Simulation summary

At the MS-B86bl level, Al3Ti2 (space group P4/m) shows a cell volume per atom of 16.2 Å^3/atom.
According to DFT-r2SCAN, AlGa3BSb5 (space group Imm2) has a cell volume per atom of 26.7 Å^3/atom.
At the DFT-PBEsol level, CrCoO3 (space group R-3) shows a cell volume per atom of 8.9 Å^3/atom.
At the DFT-PBEsol level, GaIrMg (space group I4mm) (biaxially strained by +2% in the (001) plane) shows a cell volume per atom of 15.2 Å^3/atom.
At the DFT-PBEsol level, Al2Zr5 (space group C2/m) (at a pressure of 6 GPa) shows a cell volume per atom of 19.2 Å^3/atom.
According to HSEsol, GaCdCaSr (space group F-43m) has a cell volume per atom of 27.9 Å^3/atom.
At the DFT-PBEsol level, AgCsC2 (space group C2/m) (remark: doubtful: it relaxed to a cell whose proportions differ from the given one's by over 8%) shows a cell volume per atom of 29.5 Å^3/atom.
At the HSE12s level, PtV5 (space group Cmmm) shows a cell volume per atom of 13.2 Å^3/atom.
At the HSE06+D3(BJ) level, SbS2 (space group C2) shows a cell volume per atom of 22.1 Å^3/atom.
According to DFT-PBEsol, LaTlTe2 (space group R3m) has a cell volume per atom of 36.6 Å^3/atom.
According to PET-OMAD-S (machine-learned potential), Cu4Cs4Te3Se (space group Cm) has a cell volume per atom of 39.1 Å^3/atom.
According to GFN1-xTB (tight binding), Pt3Se4S4 (space group R3) has a cell volume per atom of 17.7 Å^3/atom.